We ran r²SCAN on Ba2Pd7 (space group #166) and found that its elastic stiffness C11 is 134 GPa, its elastic stiffness C12 is 80.0 GPa, its elastic stiffness C13 is 74.2 GPa, its elastic stiffness C33 is 159 GPa, its elastic stiffness C44 is 39.2 GPa and its elastic stiffness C14 is 3.2 GPa.
When LiAg2NbSe4 (space group #111) is calculated with r2SCAN+rVV10, the conduction-band effective mass is 1.30 mₑ.
When Cs3Ca2MgCl9 (space group #164) is calculated with r2SCAN+rVV10, the cesium 5p occupation number per atom is 6.0, the centroid of the occupied Cs 5p PDOS (E_VBM = 0) is -5.80 eV, the chlorine 3p occupation number per atom is 5.8 and the centroid of the occupied Cl 3p PDOS (E_VBM = 0) is -1.09 eV.
When Na2Ni(CO3)(PO4) (space group #1) is calculated with HSE06, the computed direct gap Eg^dir is 1.14 eV.
We ran r²SCAN on Nb2Ga5 (space group #127) and found that its plasma energy is 3.14 eV, its Fermi-surface rms average of vF is 4.22 ×10⁵ m/s, its ρ0 × λ is 22.1 ×10⁻¹⁶ Ω m², its minimum plasma frequency is 2.97 eV, its max. plasma freq. is 3.46 eV and its electrical resistivity times electron mean free path (ρ·λ) for transport along the best axis is 20.5 ×10⁻¹⁶ Ω m².
When VCo2Pt (space group P4/mmm) is calculated with r²SCAN, the volume magnetization μ0M is 0.21 T and the spin polarisation P(EF) is -90 %.
When C18H17NO2S (space group #4) is calculated with r2SCAN+rVV10, the modulus of the sulfur nuclear quadrupole coupling e²Qq/h is 45.5 MHz and the highest zero-field quadrupole resonance frequency of the S nuclei is 24.1 MHz.
When Fe5CoAl6 (space group P2/m) is calculated with r²SCAN, the E_form is -0.2 eV/atom.
We ran HSE06 on Ca2LaNbO6 (space group #7) and found that its computed Eg is 5.1 eV.
When Ni5InAs (space group P4/mmm) is calculated with r²SCAN, the ε2 at 0.5 eV excluding the intraband (Drude) term is 39, the ε2 at 0.75 eV excluding the intraband (Drude) term is 105, the ε2 at 1 eV excluding the intraband (Drude) term is 67, the ε2 at 1.25 eV excluding the intraband (Drude) term is 49, the ε2 at 1.5 eV excluding the intraband (Drude) term is 29 and the ε2 at 2 eV excluding the intraband (Drude) term is 18.
We ran r2SCAN+U on ordered MnIn0.5Ga0.5O3 (space group #146) and found that its hull distance is 48 meV/atom and its crystallographic density Dx is 6.04 g/cc.
When V3Te4Se2 (space group #12) is calculated with r2SCAN+rVV10, the net magnetic moment μ is 0.5 μ_B/atom.
When CaMn2(PO4)2 (space group C2/c) is calculated with r2SCAN+U, the V/N is 13 Å³ per atom.
When HfPt9Ga2 (space group P4/mmm) is calculated with r²SCAN, the computed band gap including spin-orbit coupling is 0.00 eV.
We ran r2SCAN+U on Li2MnSiO4 (space group #7) and found that its hull distance is 7 meV/atom and its crystallographic density Dx is 3.14 g/cc.
When K2NaAgSe2 (space group #72) is calculated with r2SCAN+rVV10 shifted to the HSE06 gap, the n∞ is 2.14, the ε_inf is 4.56, the n(589 nm) is 2.33, the zero-frequency electronic birefringence Δn(0) is 0.026, the Δn at 589 nm is 0.041 and the E_onset (direct absorption, α = 1/μm) is 2.26 eV.